Compound  Symmetry  System  Method  Remark  Result
BiTaK2O6  #123  under 4 GPa  DFT (PBE)  doubtful  density of states within about 0.2 eV of the Fermi energy 0.090 states/eV per atom
Zr3SrBa2O9  #164  -  DFT (PBE)  -  lattice parameter a 5.964 Å; length of lattice vector c 7.299 Å; D_calc 5.761 g/cc; avg. NN distance r_NN 2.279 Å